* La15AgCu16O48 [#8]: r²SCAN+U crystallographic density Dx 7.08 g/cm³, ΔE vs. competing phases 54 meV per atom
* BaRuO3 [#63]: r2SCAN crystallographic density Dx 5.18 g/cm³, cohesive energy of the solid 5.14 eV atom⁻¹
* Cs2Be17NiHf18SnTe17 [C2]: r²SCAN+rVV10 crystallographic density Dx 7.07 g/cm³, ΔE vs. competing phases 51 meV per atom, cohesive energy of the solid 4.90 eV atom⁻¹, electronic density of states at the Fermi level N(EF) 0.24 per eV per atom
* Zr3Ga2N2 [R-3m]: r2SCAN crystallographic density Dx 6.80 g/cm³, ΔE vs. competing phases 219 meV per atom, cohesive energy of the solid 5.79 eV atom⁻¹, electronic density of states at the Fermi level N(EF) 0.70 per eV per atom